Formula, Space group, Case, Functional, Remark, Result
formation of F⁺ and InF2(C2H4) by cleavage of the rearranged molecular ion InF3(C2H4)⁺ in the gas phase, -, -, ωB97M-V//ωB97X-D3(BJ), not checked against measurements, dissociation energy at 0 K 11.87 eV
alpha-Al2O3, "R-3c, no. 167", "Ru interstitial migration, path: the lowest for long-range travel within one plane, charge +1", r2SCAN meta-GGA, a rival form or path lies close; not checked against measurements, migration volume (positive if pressure raises the barrier) 4.1 Å³
"Si(100)-(2×1), with one H on each dimer atom", -, "reaction Si-H* + SiH3(NSi2H6) → Si-SiH3* + disilazane (ligand exchange on a hydrogen-ended surface), 1.18 nm² cell", transition-state theory on r2SCAN+rVV10, not checked against measurements, "log10 of the rate constant of crossing the barrier in s⁻¹ (from the adsorbed state, 300 °C) -3.1; log10 of the rate constant of crossing the barrier in s⁻¹ (from the adsorbed state, 400 °C) -0.9"
monoclinic Ga2O3, -, "N atom occupying an O lattice site (NO), O site with CN = 3 (two neighbors are tetrahedral Ga), charge state -1, carrier scattering omitted, defect density 1E20/cm3, b < c < a setting", HSE06 (partly with r2SCAN force constants) + T-matrix and Boltzmann transport, the same calculation in r2SCAN missed its lab check on dopants that give free carriers; the defect's scattering is probably a little low, lattice thermal conductivity at 300 K (along a) 12.0 W/(m K); lattice thermal conductivity at 300 K (along b) 19.2 W/(m K); lattice thermal conductivity at 300 K (perpendicular to a and b) 16.0 W/(m K)
the aqueous cleavage of the Si-O bond of SiF2-O in the ring SiF2O(SiH2O)2 (a cluster model of strained SiO2) by water (helped by H3PO4), -, "3 further explicit waters, etchant at 1 mol/L, associative path", ωB97M-V/C-PCM//B3LYP-D4, this method missed its lab check, "Gibbs energy of the reactant complex relative to the separated reactants (25 °C) 24.3 kJ/mol; Gibbs energy of the first transition state relative to the separated reactants (Si-O forms, 25 °C) 52.3 kJ/mol; Gibbs energy of the first intermediate relative to the separated reactants (adduct, 25 °C) 42.3 kJ/mol; Gibbs energy of the second intermediate relative to the separated reactants (adduct, 25 °C) 49.7 kJ/mol; Gibbs energy of the product complex relative to the separated reactants (25 °C) 11.8 kJ/mol"
gaseous c-C4H8, -, name: cyclobutane, B2GP-PLYP-D3(BJ)//ωB97X-D3(BJ), -, vertical ionization energy 10.89 eV; adiabatic ionization energy 9.61 eV
gas-phase complex formed between MoOCl4 and BH3 prior to the addition step that gives MoH(BH2O)Cl4, -, spin singlet, ωB97X-D3(BJ), -, B-H distance (bond that the reaction breaks) 1.32 Å; B-H Mayer bond order (bond that the reaction breaks) 0.46; Mo-H distance (bond that the reaction forms) 1.81 Å; Mo-H Mayer bond order (bond that the reaction forms) 0.46; B-O distance (bond that the reaction forms) 2.98 Å; B-O Mayer bond order (bond that the reaction forms) 0.00
wurtzite ZnO doped with 33.3% Mg on the cation sites, -, "zero stress, one Zn32Mg16O48 special quasirandom structure (SQS)", r2SCAN+rVV10, -, density 4.798 g/cm³; effective polar phonon frequency (perpendicular to c) 442 cm-1; effective polar phonon frequency (along c) 408 cm-1
parallel bilayer of CdBr2 on InSe midway between AbbA BcA and AbbA CaB stacking, -, "stacking written from the bottom layer up, anion sites capitalized, lattice mismatch fully accommodated by strain", optB86b-vdW, not checked against measurements; sensitive to the choice of valence shells, energy relative to AbbA BcA stacking 15.85 meV per unit cell; interlayer spacing between the facing atomic planes 3.236 Å
gas-phase reaction of RhCl(CO) with H2O giving the oxidative-addition product RhH(OH)Cl(CO), -, -, CCSD(T)//ωB97X-D3(BJ), the same calculation in ωB97M-V missed its lab check on transition metals' reaction enthalpies, reaction enthalpy at 298 K -15.2 kJ/mol
parallel bilayer InSe sliding from the AbbA BccB to the AbbA CaaC configuration, -, "compressive normal stress of 2 GPa across the layers, letters run bottom to top, capital letters denote anions", DFT-LDA, not checked against measurements, 2D elastic constant C11 of one layer 57.5 N/m; 2D elastic constant C12 of one layer 16.5 N/m
amorphous In-Zn-O with In:Zn = 1:1, -, "O atom (neighbours Zn at 1.91 Å (which has 4 O), In at 2.15 Å (5 O), In at 2.19 Å (6 O), In at 2.20 Å (6 O)), undefected host, quenched structure no. 3, broadening width 1 eV, energies corrected to reproduce the experimental peak in ZnO", r2SCAN with half a core hole, such values missed their lab check; a learned potential made the glass, onset of the O K-edge absorption (where the cross-section reaches 0.25 Mb) 531.69 eV; centroid of the O K-edge absorption (over 528 to 548 eV) 538.49 eV; peak energy of the O K-edge absorption (1st of 2 peaks) 533.8 eV; peak energy of the O K-edge absorption (2nd of 2 peaks) 539.8 eV
amorphous Si3N4 with 4.3 NH2 and 4.3 NH per nm², -, "reaction PH2(tBu) → C4H10P* + H* (by P-H scission, with the H going to the surface's N, opening one of the surface's Si-N bonds; PH2(tBu) = (tert-butyl)phosphine), 1.16 nm² cell", HSE06-D3(BJ)//r2SCAN+rVV10, not checked against measurements; its edge-sharing tetrahedra may be unusually reactive; one patch of a glass that a learned potential made; the slab has a lower form, reaction energy (from the separated reactants to the adsorbed products) 0.14 eV
initially clean InP(110) with 6.1 adsorbed HBr molecules per nm², -, A = 1.47 nm² per surface cell, HSE06//r2SCAN+rVV10, "a rebuilt layer, which a real surface needn't reach; r2SCAN+rVV10 missed its lab check on level shifts", shift of the vacuum level from the unmodified surface (against the potential deep in the slab) 1.62 eV
the reaction C2H5* + O* → C2H4* + OH* on Ru(10-11), -, -, rev-vdW-DF2, "a lower path, on which other bonds change too, may exist", C-H distance in the transition state (breaking bond) 1.44 Å; H-O distance in the transition state (forming bond) 1.33 Å; magnitude of the transition state's imaginary frequency (rigid slab) 1504 cm-1; net Bader charge on the adsorbate in the transition state -0.95 e; zero-point correction to the forward barrier -0.16 eV
gas-phase ion-pair formation e⁻ + SiH3(iBu) → SiH2(iBu)⁺ + H⁻ + e⁻, -, -, ωB97M-V//ωB97X-D3(BJ), not checked against measurements, thermochemical threshold energy at 0 K 9.82 eV